Computed values

1. strontium antimonide (SrSb) [P63/mmc]: r²SCAN+rVV10 shear modulus G 21.2 GPa, elastic modulus 53.6 GPa, lateral contraction ratio ν 0.26, calculated density 4.73 g cm⁻³, B 37.5 GPa, Ranganathan–Ostoja-Starzewski anisotropy index 0.40
2. copper palladium selenide (Cu3Pd3Se8) [R-3m]: r²SCAN ε2 at 3 eV excluding the intraband (Drude) term 7.2, ε2 at 5 eV excluding the intraband (Drude) term 3.8
3. NaPbYBr6 [P-31c]: r²SCAN + SOC VB spin splitting 0.00 meV, coefficient α of the SOC-induced valence-band spin splitting 0.00 eV Å, spin-orbit-induced spin splitting in the conduction band 0.00 meV, conduction band spin splitting parameter αc 0.00 eV Å
4. AgAc3SiS7 [P63]: r²SCAN volume per atom 25.0 Å³ per atom
5. copper nickel aluminum sulfide (Cu2NiAlS4) [C2]: r²SCAN nearest-neighbour Ni–S distance 2.23 Å, nearest-neighbour Al–S distance 2.26 Å, nearest-neighbour Cu–S distance 2.27 Å
6. barium gadolinium iron oxide (Ba2GdFeO6) [Fm-3m]: r²SCAN+U Ba-site Vzz -0.02 ×10²¹ V/m², EFG asymmetry parameter η at the Ba site 0.00, size of the Ba NMR quadrupolar coupling CQ 0.115 MHz, highest Ba NQR frequency 0.057 MHz, Gd-site Vzz 0.32 ×10²¹ V/m², EFG asymmetry parameter η at the Gd site 0.00
7. potassium silver plutonium chloride (K2AgPuCl6) [P21/c]: r²SCAN+U nearest-neighbour Pu–Cl distance 2.72 Å, nearest-neighbour Ag–Cl distance 2.73 Å, nearest-neighbour K–Cl distance 3.14 Å
8. titanium rhodium phosphide (TiRhP) [P-62m]: r²SCAN real permittivity ε′ at 633 nm 3.8, imaginary dielectric function ε2(633 nm) 17
9. Ba3InBi3 [Cmce]: r²SCAN+rVV10 average atomic basin volume of barium from Bader analysis 32.1 Å³, average atomic basin volume of indium from Bader analysis 25.1 Å³, average atomic basin volume of bismuth from Bader analysis 57.3 Å³
10. Mg3Ga11 intermetallic [Immm]: r²SCAN width of the energy range where the principal components of Re ε differ in sign 0.00 eV, average imaginary part of the interband relative permittivity (800–2500 nm) 80
11. C8H12Cd2O11 [P-1]: r²SCAN+rVV10 average Cd Bader charge 1.45 e, average H Bader charge 0.35 e, average C Bader charge 0.85 e, average O Bader charge -1.26 e
12. cesium rubidium plutonium oxide (Cs4RbPu3O12) [I4/mmm]: r²SCAN net magnetization 0.15 Bohr magnetons per atom
13. MgCrIr2 intermetallic [P4/mmm]: r²SCAN (remark: metallic, and in good metals electrons carry most of the heat) bulk/shear modulus ratio 1.77, longitudinal sound velocity 5.01 km/s, shear wave velocity 2.84 km/s, mean sound velocity vm 3.16 km/s, Debye temp. 389 K, minimum lattice thermal conductivity κ_min 1.0 W/(m·K)
14. NaAuS2O8 [P21/c]: r²SCAN distance to the convex hull 0.0 meV per atom, cohesive energy 4.05 eV/atom, calculated density 4.16 g cm⁻³, formation energy with SOC -1.298 eV/atom
15. LaPd7Zn5 intermetallic [Imm2]: r²SCAN number of 3d electrons per zinc atom in filled states 10, occupied Zn 3d band centre relative to EF -7.45 eV
16. KHg2 intermetallic [Imma]: r²SCAN average atomic basin volume of potassium from Bader analysis 22.6 Å³, average atomic basin volume of mercury from Bader analysis 36.3 Å³